DFT results

Formula & Symmetry & System & Method & Remark & Result & experiment \\
\hline
CdZn4Te5 & Cm, monoclinic & - & PBEsol & - & lattice constant a 7.525 Å; lattice constant b 4.345 Å; lattice constant c 18.00 Å & - \\
In3Se2S & Cm, monoclinic & - & PBE+D3(BJ) & - & lattice constant a 16.63 Å; lattice constant b 3.986 Å; lattice constant c 12.39 Å; density 5.225 g/cm³; mean distance to the nearest neighbour 2.599 Å; β of the conventional cell 124.2 ° & - \\
CaZn2P2 & C2/m, monoclinic & Si-for-P substitution, 25% Si doping, +1.5% biaxial strain in the (11-20) plane & PBEsol & - & lattice constant a 7.009 Å; lattice constant b 3.953 Å; lattice constant c 6.833 Å; mean distance from the doped site to its 4 nearest neighbours 2.462 Å; change in volume per atom -0.144 % & - \\
GaAlO3 & R32, rhombohedral & F-for-O substitution (site 1 of 2), 1-in-24 replacement & PBEsol & - & lattice constant a 4.935 Å; lattice constant c 13.30 Å; mean distance from the doped site to its 4 nearest neighbours 2.092 Å; change in volume per atom 2.212 % & - \\
CuAlSSe & R3m, rhombohedral & - & r2SCAN & - & lattice constant a 3.853 Å; lattice constant c 18.82 Å & - \\
MgHgS2 & R3m & Tl substituting for Hg, under +1.5% of biaxial strain in the (0001) plane ({111} on the underlying cubic axes), 1 in 7 & PBEsol & - & lattice constant a 4.158 Å; lattice constant c 19.69 Å; mean distance from the doped site to its 4 nearest neighbours 2.669 Å; change in volume per atom 0.976 % & - \\
Ti4N4Cl3Br & Fmm2 & - & r2SCAN+D3(BJ) & - & lattice constant a 6.550 Å; lattice constant b 7.833 Å; lattice constant c 15.92 Å; density 3.526 g/cm³; mean distance to the nearest neighbour 2.155 Å; mean spacing of the layers 7.962 Å & - \\
Ta2Mo & Fmmm, orthorhombic & - & PBE & - & lattice constant a 3.243 Å; lattice constant b 4.734 Å; lattice constant c 13.59 Å; density 14.58 g/cm³; mean distance to the nearest neighbour 2.739 Å; shortest distance between two atoms 2.739 Å & - \\
MnCoSb4 & P2/m, monoclinic & Fe-for-Co substitution, 1-in-4 replacement & PBE & - & lattice constant a 5.766 Å; lattice constant b 3.365 Å; lattice constant c 6.580 Å; mean distance from the doped site to its 6 nearest neighbours 2.566 Å; change in volume per atom -0.092 % & - \\
Ta3Ge2Si4 & C222, orthorhombic & - & PBEsol & - & lattice constant a 4.813 Å; lattice constant b 8.364 Å; lattice constant c 6.609 Å; density 9.992 g/cm³; mean distance to the nearest neighbour 2.567 Å; shortest distance between two atoms 2.519 Å & - \\
AgCuS & Cmcm & Zn substituting for Cu, 12.5% Zn & PBE & - & lattice constant a 3.936 Å; lattice constant b 6.912 Å; lattice constant c 8.715 Å; mean distance from the doped site to its 3 nearest neighbours 2.321 Å; change in volume per atom 3.010 % & - \\
W12PS11Se12 & - & sheet & PBE & - & lattice constant a 11.30 Å; height between the outermost atoms 3.250 Å & - \\
In4PN3 & P-43m & - & PBE & - & lattice constant a 5.279 Å & - \\
yttrium orthoaluminate (YAlO3) & R-3c, rhombohedral & - & PBEsol & - & lattice constant a 5.256 Å; lattice constant c 12.60 Å; density 5.418 g/cm³; mean distance to the nearest neighbour 1.956 Å; mean distance from Y to its 3 nearest neighbours 2.229 Å & YAlO3 (orthorhombic perovskite, Pnma): density = 5.35 g/cm³ \\
RuVF6Cl2 & Fm-3m, cubic & - & PBE & doubtful: a missing or small moment may come from starting with too little spin, or none & lattice constant a 8.014 Å & - \\
CoPtSi2 & Pmc21, orthorhombic & - & PBEsol & - & lattice constant a 3.374 Å; lattice constant b 5.906 Å; lattice constant c 5.275 Å; density 9.803 g/cm³; mean distance to the nearest neighbour 2.296 Å; shortest distance between two atoms 2.265 Å & - \\
SnSi2Ge3 & C2, monoclinic & - & PBE & - & lattice constant a 5.791 Å; lattice constant b 17.50 Å; lattice constant c 4.088 Å; density 4.446 g/cm³; mean distance to the nearest neighbour 2.480 Å; mean distance from Sn to its 4 nearest neighbours 2.608 Å & - \\
CSi7 & R3, rhombohedral & P-for-Si substitution (site 3 of 3), 1-in-28 replacement & PBEsol & - & lattice constant a 8.757 Å; lattice constant c 5.625 Å; mean distance from the doped site to its nearest neighbour 1.937 Å; change in volume per atom -0.295 % & - \\
willemite-II silicon nitride & - & Ge-for-Si substitution, 1-in-12 replacement & PBE & - & lattice constant a 6.520 Å; mean distance from the doped site to its 4 nearest neighbours 1.857 Å; change in volume per atom 1.467 % & - \\
WMoAl10 & P312, trigonal & - & PBE & - & lattice constant a 4.913 Å; lattice constant c 8.881 Å & - \\
ScGaAlInO6 & R3, rhombohedral & Zr-for-Sc substitution, 1-in-4 replacement & r2SCAN & - & lattice constant a 5.195 Å; lattice constant c 13.51 Å; mean distance from the doped site to its 6 nearest neighbours 2.130 Å; change in volume per atom 1.196 % & - \\
WSTe & P3m1 & P substituting for Te (site 1 of 4), 1 in 12 & r2SCAN+D3(BJ) & - & lattice constant a 3.322 Å; lattice constant c 26.45 Å; mean distance from the doped site to its 3 nearest neighbours 2.415 Å; change in volume per atom -1.631 % & - \\
ZrMoSe4 & P-6m2 & - & r2SCAN+rVV10 & - & lattice constant a 3.499 Å; lattice constant c 13.00 Å & - \\
ZrTiN2 & Pmmn, orthorhombic & - & PBE & - & lattice constant a 3.084 Å; lattice constant b 5.324 Å; lattice constant c 5.307 Å; density 6.369 g/cm³; mean distance to the nearest neighbour 2.185 Å; shortest distance between two atoms 2.162 Å & - \\
W2Mo2S7Se & Cm, monoclinic & Sb-for-S substitution (site 4 of 7), 1-in-14 replacement & PBE+D3(BJ) & - & lattice constant a 25.36 Å; lattice constant b 3.174 Å; lattice constant c 5.495 Å; mean distance from the doped site to its 3 nearest neighbours 2.781 Å; change in volume per atom 1.942 % & - \\
Al4P3As & R3m, rhombohedral & In-for-Al substitution (site 3 of 4), 1-in-16 replacement & PBE & - & lattice constant a 3.952 Å; lattice constant c 38.70 Å; mean distance from the doped site to its 4 nearest neighbours 2.536 Å; change in volume per atom 1.451 % & - \\
211 MAX phase vanadium aluminum carbide & - & N-for-C substitution, 1-in-8 replacement & r2SCAN & - & lattice constant a 2.882 Å; lattice constant c 13.10 Å; mean distance from the doped site to its 6 nearest neighbours 1.998 Å; change in volume per atom -0.358 % & - \\
SnGe & C2/m, monoclinic & - & PBEsol & - & lattice constant a 10.58 Å; lattice constant b 5.336 Å; lattice constant c 6.419 Å; density 7.019 g/cm³; mean distance to the nearest neighbour 2.748 Å; β of the conventional cell 90.93 ° & - \\
Ag2Ga2S3Te & P1, triclinic & - & PBE & - & lattice constant a 5.845 Å; lattice constant b 6.048 Å; lattice constant c 6.829 Å; density 4.960 g/cm³; mean distance to the nearest neighbour 2.425 Å; mean distance from Te to its 4 nearest neighbours 2.701 Å & - \\
GaAl2PAs2 & Cm & Te substituting for P, 11.1% Te & r2SCAN & - & lattice constant a 13.21 Å; lattice constant b 3.981 Å; lattice constant c 5.619 Å; mean distance from the doped site to its 4 nearest neighbours 2.665 Å; change in volume per atom 1.240 % & - \\
Cu2NiSn & Pmn21, orthorhombic & - & PBEsol & - & lattice constant a 4.263 Å; lattice constant b 4.611 Å; lattice constant c 5.401 Å; density 9.525 g/cm³; mean distance to the nearest neighbour 2.563 Å; shortest distance between two atoms 2.530 Å & - \\
pyrite-type platinum diantimonide & Pa-3, cubic & Cu-for-Pt substitution, 1-in-8 replacement & r2SCAN & - & lattice constant a 6.501 Å; mean distance from the doped site to its 6 nearest neighbours 2.680 Å; change in volume per atom -0.031 % & - \\